Computed values

## Co1 Nb1 Si1 (space group #62)
DFT (r2SCAN) results
density: 7.55 g/cm3
cohesive energy: 5.97 eV/atom
total DOS at the Fermi energy: 0.251 per eV per atom

## Fe3Pd13 (space group Amm2)
DFT (r2SCAN) results
density: 11.06 g/cm3
energy above the convex hull of competing phases: 17 meV/atom
cohesive energy: 4.33 eV/atom
total DOS at the Fermi energy: 0.61 per eV per atom

## Ag2 Br1 I3 (space group #2)
rev-vdW-DF2 results
density: 6.00 g/cm3
energy above the convex hull of competing phases: 15 meV/atom

## Li3 Pa1 S4 (space group #13)
DFT (r2SCAN) results
density: 4.06 g/cm3
energy above the convex hull of competing phases: -58 meV/atom
cohesive energy: 4.54 eV/atom